Computed values

Task: estimate the r²SCAN ΔSCF on r²SCAN+rVV10 geometries result for an O atom (in C6H15O3Si; bonded to C and Si, and to Hf of the surface; O-C 1.45 Å, O-Si 1.63 Å, O-surface Hf 2.68 Å) of reacted Si(OEt)4 (split into C6H15O3Si (on Hf and O) and C2H5O (on Hf)) on pristine monoclinic HfO2(001) (areal coverage of 0.95 per square nanometer) (remark: its lab check passed, but had no case like this; the surface is metastable, as it has a lower form; other products may be lower).
Answer: core-level O 1s binding energy (from the vacuum level of the adsorbate-free surface, calibrated to one measured line) 538.77 eV, core-level O 1s binding-energy shift (relative to the substrate's own line) 2.72 eV, initial-state part of the O 1s shift (relative to the substrate's own line) 1.60 eV and final-state (screening) part of the O 1s shift (relative to the substrate's own line) 1.12 eV

Task: estimate the r²SCAN ΔSCF on r²SCAN+rVV10 geometries result for an O atom (bonded to C, and to 2 Mo of the surface) of intact adsorbed COS on pristine Mo(110) (areal coverage of 0.89 per square nanometer) (remark: its lab check passed, but had no case like this; partly dissociated, with a bond stretched by over 18%; at best metastable, as a reacted form is lower).
Answer: core-level O 1s binding energy (from the Fermi level, calibrated to one measured line) 531.19 eV

Q: What does r²SCAN ΔSCF on r²SCAN+rVV10 geometries give for a surface O atom (bonded to Si, and to P of the adsorbate; 0.6 Å below the adsorbate-free surface's top heavy atom; one of 2 alike) beside the adsorbed product of the step O-H* + O-POCl2* → (O)2POCl* + HCl (earlier: POCl3 binds at O-H and loses Cl as HCl) on OH-terminated amorphous SiO2 (4.1 OH nm⁻²) (areal coverage of 0.69 per square nanometer) (remark: its lab check passed, but had no case like this; one small patch, and a learned potential made the glass; the surface is metastable, as it has a lower form; the product may have lower forms)?
A: The core-level O 1s binding energy (from the vacuum level of the adsorbate-free surface, calibrated to one measured line) is 539.33 eV, the core-level O 1s binding-energy shift (relative to the substrate's own line) is 1.13 eV, the initial-state part of the O 1s shift (relative to the substrate's own line) is 1.02 eV and the final-state (screening) part of the O 1s shift (relative to the substrate's own line) is 0.11 eV.

Q: What does r²SCAN ΔSCF on r²SCAN+rVV10 geometries give for an O atom (in OH; bonded to H, and to Si of the surface; donating an H bond to N) of reacted HCOOH (split into OH (on Si) and CHO (on N and Si)) on bare β-Si3N4(0001) (coverage 0.67 per nm²) (remark: its lab check passed, but had no case like this; the surface is metastable, as it has a lower form; other products may be lower)?
A: The core-level O 1s binding energy (from the vacuum level of the adsorbate-free surface, calibrated to one measured line) is 537.48 eV.

Task: estimate the PBEsol ΔSCF on r²SCAN+rVV10 geometries result for an O atom (bonded to C and Si) of intact adsorbed Si(OEt)4 on hydroxylated monoclinic ZrO2(-111), with 4.5 bridging OH per nm² (coverage 0.75 per nm²) (remark: its lab check passed, but had no case like this; a bond of the surface opens).
Answer: core-level O 1s binding energy (from the vacuum level of the adsorbate-free surface, calibrated to one measured line) 536.88 eV and core-level O 1s binding-energy shift (relative to the substrate's own line) 2.05 eV

Q: What does HSE06 ΔSCF on r²SCAN+rVV10 geometries give for a surface O atom (bonded to H and Si, and to In of the adsorbate; donating an H bond to O; 0.1 Å below the adsorbate-free surface's top heavy atom) beside intact adsorbed InCl3 on Si(100)-(2×1), with one OH and one H on each dimer, and every OH on the same side of the row (coverage 0.85 per nm²) (remark: its lab check passed, but had no case like this; the surface is metastable, as it has a lower form)?
A: The core-level O 1s binding energy (from the vacuum level of the adsorbate-free surface, calibrated to one measured line) is 537.30 eV.

Task: estimate the r²SCAN ΔSCF on r²SCAN+rVV10 geometries result for an O atom (in HO3Ru; bonded to Ru) of reacted RuO4 (split into GeHO3Ru (with GeH from the slab, on Ge) and O (on Ge)) on Ge(100)-(2×1):H with H–Ge–Ge–H dimers (areal coverage of 0.78 per square nanometer) (remark: its lab check passed, but had no case like this; other products may be lower; less sure, as electrons probably drifted into a level that the hole pulls down).
Answer: core-level O 1s binding energy (from the vacuum level of the adsorbate-free surface, calibrated to one measured line) 535.10 eV

Q: What does PBEsol ΔSCF on r²SCAN+rVV10 geometries give for an O atom (in C3H8O2Ti; bonded to H and Ti; accepting an H bond from O, donating an H bond to O) of the adsorbed product of the step (O)2Ti(OiPr)2* + H2O → (O)2Ti(OH)(OiPr)* + iPrOH (earlier: Ti(OiPr)4 binds at O-H and loses OiPr as iPrOH, then the grafted group loses OiPr as iPrOH to another O-H) on TiO2(001) (anatase, hydroxylated, terminal OH at 4.7 nm⁻²) (areal coverage of 0.78 per square nanometer) (remark: its lab check passed, but had no case like this; the real surface's full reconstruction is left out; the product may have lower forms)?
A: The core-level O 1s binding energy (from the vacuum level of the adsorbate-free surface, calibrated to one measured line) is 536.54 eV and the core-level O 1s binding-energy shift (relative to the substrate's own line) is 0.86 eV.

Q: What does RPBE ΔSCF on r²SCAN+rVV10 geometries give for an O atom (in a molecule with no bond to the surface; bonded to C and Hf; O-C 1.39 Å, O-Hf 1.90 Å) of intact adsorbed Hf(OMe)4 on ruthenium (0001) bearing a complete H adlayer in the fcc positions (areal coverage of 0.99 per square nanometer) (remark: its lab check passed, but had no case like this; the hole is probably overscreened in this small cell)?
A: The core-level O 1s binding energy (from the Fermi level, calibrated to one measured line) is 532.27 eV.

Q: What does PBEsol ΔSCF on r²SCAN+rVV10 geometries give for a surface O atom (bonded to 2 La, and to Mo of the adsorbate; 1.0 Å above the adsorbate-free surface's top heavy atom) beside intact adsorbed MoF6 on adsorbate-free hexagonal La2O3(0001) (areal coverage of 0.83 per square nanometer) (remark: its lab check passed, but had no case like this; partly dissociated, with a bond stretched by over 18%; at best metastable, as a reacted form is lower; a bond of the surface opens; a little less sure, as it converged slowly)?
A: The core-level O 1s binding energy (from the vacuum level of the adsorbate-free surface, calibrated to one measured line) is 536.11 eV.

Task: estimate the PBEsol ΔSCF on r²SCAN+rVV10 geometries result for a surface O atom (bonded to 2 Ta, and to Ti of the adsorbate; 3.2 Å below the adsorbate-free surface's top heavy atom) beside the adsorbed product of the step O-H* + O-Ti(NMe2)3* → (O)2Ti(NMe2)2* + HNMe2 (earlier: Ti(NMe2)4 binds at O-H and loses NMe2 as HNMe2) on amorphous Ta2O5 with 4.7 OH per nm² (coverage 0.79 per nm²) (remark: its lab check passed, but had no case like this; one small patch, and a learned potential made the glass; the surface is metastable, as it has a lower form; the product may have lower forms).
Answer: core-level O 1s binding energy (from the vacuum level of the adsorbate-free surface, calibrated to one measured line) 535.25 eV and core-level O 1s binding-energy shift (relative to the substrate's own line) -0.09 eV

Task: estimate the HSE06 ΔSCF on r²SCAN+rVV10 geometries result for a surface O atom (bonded to Zn, and to Sn of the adsorbate; 0.6 Å above the adsorbate-free surface's top heavy atom) beside the adsorbed product of the step O-SnCl3* + H2O → O-SnCl2(OH)* + HCl (earlier: SnCl4 binds at O-H and loses Cl as HCl) on hydroxylated wurtzite ZnO(0001), with 5.6 bridging OH per nm² (coverage 0.92 per nm²) (remark: its lab check passed, but had no case like this; the slab has an unscreened polarization field; the slab's own field lowers the top's lines by roughly 0.2 eV against the substrate's; the product may have lower forms).
Answer: core-level O 1s binding energy (from the vacuum level of the adsorbate-free surface, calibrated to one measured line) 532.46 eV and core-level O 1s binding-energy shift (relative to the substrate's own line) -0.66 eV